Task: estimate the RPBE ΔSCF on r2SCAN+rVV10 geometries result for a surface Mo atom (bonded to 10 Mo, and to Cl of the adsorbate; level with the adsorbate-free surface's top heavy atom; one of 8 alike) beside reacted MoCl5 (split into ClMo (on Mo) and 4 × Cl (on Mo)) on bare Mo(110) surface (adsorption density 0.89 nm⁻²) (remark: its lab check passed, but had no case like this; other products may be lower).
Answer: core-level Mo 3d5/2 binding energy (from the Fermi level, calibrated to one measured line) 227.63 eV and core-level Mo 3d5/2 binding-energy shift (relative to the substrate's own line) -0.27 eV

Q: What does r2SCAN ΔSCF on r2SCAN+rVV10 geometries give for a Mo atom (in MoO2; bonded to 2 O, and to 2 O of the surface) of the adsorbed product of the step O-H* + O-MoO2Cl* → (O)2MoO2* + HCl (earlier: MoO2Cl2 binds at O-H and loses Cl as HCl) on OH-terminated amorphous InGaZnO₄ (6.9 OH nm⁻²) (adsorption density 0.86 nm⁻²) (remark: its lab check passed, but had no case like this; one small patch, and a learned potential made the glass; the surface is metastable, as it has a lower form; its calibration, in a metal, may not carry over; the product may have lower forms; less sure, as electrons probably drifted into a level that the hole pulls down; functionals disagree widely; less sure for a transition metal in a compound)?
A: The core-level Mo 3d5/2 binding energy (from the vacuum level of the adsorbate-free surface, calibrated to one measured line) is 236.95 eV.

Q: What does r2SCAN ΔSCF on r2SCAN+rVV10 geometries give for a Mo atom (in Cl2HMoO; bonded to O, H and 2 Cl, and to Si of the surface) of reacted MoO2Cl2 (split into Cl2HMoO (with H from the slab, on Si) and O (on Si)) on Si(100)-(2×1), with one H on each dimer atom (coverage 0.85 per nm²) (remark: its lab check passed, but had no case like this; its calibration, in a metal, may not carry over; other products may be lower; less sure, as electrons probably drifted into a level that the hole pulls down; functionals disagree widely; less sure for a transition metal in a compound)?
A: The core-level Mo 3d5/2 binding energy (from the vacuum level of the adsorbate-free surface, calibrated to one measured line) is 234.88 eV.

Q: What does HSE06 ΔSCF on r2SCAN+rVV10 geometries give for a Mo atom (in C10H24MoN3; bonded to 3 N, and to O of the surface) of the adsorbed product of the step O-H* + Mo(NtBu)2(NMe2)2 → O-Mo(NtBu)2(NMe2)* + HNMe2 on hydroxylated α-Al₂O₃ (0001) facet with bridge-bonded OH at a surface concentration of 15.3/nm² (adsorption density 0.73 nm⁻²) (remark: its lab check passed, but had no case like this; its calibration, in a metal, may not carry over; the product may have lower forms; less sure for a transition metal in a compound)?
A: The core-level Mo 3d5/2 binding energy (from the vacuum level of the adsorbate-free surface, calibrated to one measured line) is 235.63 eV.

Q: What does PBEsol ΔSCF on r2SCAN geometries give for a Mo atom (bonded to 1 O at 2.12 Å, 8 Mo at 2.61 to 3.17 Å and 2 Al at 2.66 to 3.06 Å; in the electrode's outer plane) in a stack of metal-insulator-metal structure with Mo(110) electrodes and an amorphous Al₂O₃ dielectric (remark: atoms' shifts narrowly missed their lab check; one small model of the interface; the stack has a lower, rebuilt form)?
A: The core-level Mo 3d5/2 binding energy (from the Fermi level, calibrated to one measured line) is 228.08 eV, the core-level Mo 3d binding-energy shift (relative to the mean line inside the electrode) is -0.05 eV, the initial-state part of the Mo 3d shift (relative to the mean line inside the electrode) is 0.01 eV and the final-state (screening) part of the Mo 3d shift (relative to the mean line inside the electrode) is -0.06 eV.

Q: What does PBEsol ΔSCF on r2SCAN+rVV10 geometries give for a Mo atom (in Cl4Mo; bonded to 4 Cl, and to N of the surface) of the adsorbed product of the step MoCl5 → MoCl4* + Cl* on bare TiN(100) surface (adsorption density 0.86 nm⁻²) (remark: its lab check passed, but had no case like this; its calibration, in a metal, may not carry over; the product may have lower forms; about the mean of a spin-split line; less sure for a transition metal in a compound)?
A: The core-level Mo 3d5/2 binding energy (from the Fermi level, calibrated to one measured line) is 228.18 eV.

Task: estimate the RPBE ΔSCF on r2SCAN+rVV10 geometries result for a Mo atom (in Cl3MoO; bonded to O and 3 Cl, and to 3 Cu of the surface) of reacted MoOCl4 (split into Cl3MoO (on Cu) and Cl (on Cu)) on bare Cu(111) surface (adsorption density 1.14 nm⁻²) (remark: its lab check passed, but had no case like this; its calibration, in a metal, may not carry over; other products may be lower; less sure for a transition metal in a compound).
Answer: core-level Mo 3d5/2 binding energy (from the Fermi level, calibrated to one measured line) 228.92 eV

Task: estimate the PBEsol ΔSCF on r2SCAN+rVV10 geometries result for a Mo atom (in CHCl3MoO2; bonded to 2 O and 3 Cl, and to O of the surface) of the adsorbed product of the step O-MoCl4* + HCOOH → O-MoCl3(O2CH)* + HCl (earlier: MoCl5 binds at O-H and loses Cl as HCl) on α-cristobalite SiO₂ (101) with silanol number αOH = 4.9 nm⁻² (single silanols) (adsorption density 0.61 nm⁻²) (remark: its lab check passed, but had no case like this; its calibration, in a metal, may not carry over; the product may have lower forms; less sure, as electrons probably drifted into a level that the hole pulls down; about the mean of a spin-split line; functionals disagree widely; less sure for a transition metal in a compound).
Answer: core-level Mo 3d5/2 binding energy (from the vacuum level of the adsorbate-free surface, calibrated to one measured line) 238.11 eV